Formula; Case; Method; Remark; Thermochemical threshold energy at 0 K [eV]
gas-phase DEA channel GaH2(OH) + e⁻ → GaH2⁻ + OH; -; CCSD(T)//ωB97X-D3(BJ); not checked against measurements; 3.48
the gas-phase dissociative electron attachment e⁻ + AlCl2(OiPr) → AlCl(OiPr) + Cl⁻; -; B2GP-PLYP-D3(BJ)//ωB97X-D3(BJ); not checked against measurements; 1.46
gas-phase dissociative ionization e⁻ + NMe3 → NMe2 + CH3⁺ + 2 e⁻; parent molecule: trimethylamine; r2SCAN-D4//ωB97X-D3(BJ); -; 13.05
the gas-phase dissociative ionization e⁻ + RhCp(N2) → Rh(N2) + Cp⁺ + 2 e⁻; -; ωB97M-V//ωB97X-D3(BJ); "not checked against measurements; a ground state's spin is unsure"; 11.29